First-principles data

compound, symmetry, case, functional, remark, result
La₃CrAlS₇, "P6₃, no. 173", "point defect Sᵢ⁰, supercell size: 24 atoms, reference: pure elements", r2SCAN+rVV10, "doubtful: the cells may differ in a second way, such as a distortion that only some of them made, so their differences needn't come from the stated change", formation energy 1.29 eV
BaMgSi, "Pnma, no. 62", "point defect V_{Si}⁰, supercell size: 24 atoms, reference: pure elements", HSE06, doubtful: it includes the strain energy of another functional's geometry, formation energy 2.12 eV
YAuGe, "Cmc2₁, no. 36", -, PET-OMAD-S (machine-learned potential), -, B_0 99 GPa
SnGeC₂, "Amm2, no. 38", -, r2SCAN, -, mass per unit volume 4.604 g/cm^3; average nearest-neighbor distance ⟨d_NN⟩ 1.712 angstrom; mean bond length at the Ge site for 2-fold coordination 2.023 angstrom; mean bond length at the Sn site for 2-fold coordination 2.138 angstrom